Simulation summary

Compound & Space group & Functional & Result \\
\hline
TiCoPtIn & F-43m & r2SCAN & C_abs/V of a small sphere in water (400–700 nm) 9.3 μm²/μm³; C_abs/V of a small sphere in water (700–1350 nm) 2.9 μm²/μm³ \\
Ta2MnSi3 & P63/mmc & r2SCAN & abs(m_spin) on Mn (SOC) 1.15 μB; net spin moment μ_S from a spin-orbit calculation 1.11 μB per formula unit \\